Computed values

InGaZnO4, recoiling O atom, layered, Ga/Zn-ordered structure, axes b < a < c, bonded to 3 In and 1 Zn, 182-atom cell at 0 K, kicked about 3° off [100], 60° from pointing at a bonded neighbour, on a line that passes 0.9 Å from the In atom 3.9 Å ahead, one trajectory after a recoil of 14.3 eV by r2SCAN molecular dynamics (remark: may depend on the k-points and the cell's size) => potential energy increase ΔU with respect to the ideal lattice after 311.75 fs 8.76 eV